Calculations on the neutral Ge self-interstitial (Ge_i) in La2Ni2GeAs [P-6m2] (24-atom cell, from the pure elements) with r²SCAN yield a defect formation energy of 0.41 eV.
With GGA-PBEsol, we obtain for a neutral vacant F site (Va_F) in PdNF [P-1] (36-atom cell, from the pure elements) a defect formation energy of 2.89 eV.
With PET-MAD-S 1.6 (machine-learned potential), we obtain for a neutral vacant Ti site (Va_Ti) in TiW3 [Fm-3m] (32-atom cell, W-rich) a defect formation energy of 3.76 eV.
With LDA, we obtain for a neutral Al antisite on the Sb site (Al_Sb) (site 2 of 5) in Ga5AlPSb5 [P1] (24-atom cell, from the pure elements) (remark: doubtful: it includes the strain energy of another functional's geometry) a defect formation energy of 1.36 eV.
With r²SCAN, we obtain for a neutral As-on-S antisite (site 2 of 2) in Y8As3PS4 [R-3m] (32-atom cell, from the pure elements) a defect formation energy of 0.88 eV.
With PET-MAD-S 1.6 (machine-learned potential), we obtain for a neutral vacant Zn site (Va_Zn) in Ti2RuZn [P4/mmm] (32-atom cell, from the pure elements) a defect formation energy of 1.45 eV.
With LDA, we obtain for a neutral vacant C site (Va_C) (site 4 of 4) in Sn2Si5C4Ge3 [P1] (28-atom cell, from the pure elements) (remark: doubtful: it includes the strain energy of another functional's geometry) a defect formation energy of -0.53 eV.
Calculations on a neutral Ga antisite on the Sb site (Ga_Sb) in GaGe2Sb [I-42d] (32-atom cell, from the pure elements) with GGA-PBEsol yield a defect formation energy of 0.15 eV.